First-principles data

compound & space group & case & method & remark & energy relative to the Amm2 structure [meV/atom] \\
\hline
orthorhombic KBiHf2O6 & Amm2 & initial symmetry: Cm (No. 8) & PBEsol & - & 0.00 \\
hexagonal SiSn & P63mc & - & GFN1-xTB (tight binding) & - & 454.1 \\
PbZrO3 & Pnma & - & PBE & - & 2.02 \\
tetragonal KLaTi2O6 & P4/mmm & initial symmetry: Cm (No. 8) & MACE-MPA-0 (machine-learned potential) & - & 0.00 \\
Pb2SSe & R-3m & - & rev-vdW-DF2 & - & -46.98 \\
rhombohedral Pb2HfTiO6 & R3m & - & LDA & doubtful: it includes the strain energy of another functional's geometry & -5.47 \\
cubic Sr2HfTiO6 & Fm-3m & - & PBEsol+U & doubtful: it includes the strain energy of another functional's geometry & -18.90 \\
Ba2BiTaO6 & C2/m & - & rSCAN & doubtful: it includes the strain energy of another functional's geometry & -122.6 \\
rhombohedral BaTiO3 & R3m & - & PET-OMat-S (machine-learned potential) & - & -0.50 \\
cubic NaLaZr2O6 & Fm-3m & - & MACE-MPA-0+D3(BJ) (machine-learned potential) & - & 104.8 \\
orthorhombic Sr2ZrHfO6 & Amm2 & initial symmetry: Cm (No. 8) & r²SCAN & doubtful: it includes the strain energy of another functional's geometry & -0.01 \\
cubic perovskite potassium niobium oxide & - & - & PBE & - & 14.18 \\
cubic strontium titanium oxide & Pm-3m & - & PBEsol & - & 0.29 \\